compound	symmetry	system	method	result
Si3CSn2	Imm2	+1.5% biaxial strain in the (100) plane	PET-OMAD-S (machine-learned potential)	volume 20.6 Å³ per atom
CsRb3I8	Cm	-	PET-OMAD-S (machine-learned potential)	shear modulus (Hill average) 2.59 GPa; Young's modulus (Hill average) 7.00 GPa; Poisson's ratio (Hill average) 0.350; longitudinal speed of sound in a polycrystal 1.711 km/s; transverse speed of sound in a polycrystal 0.821 km/s; elastic Debye temperature 74.31 K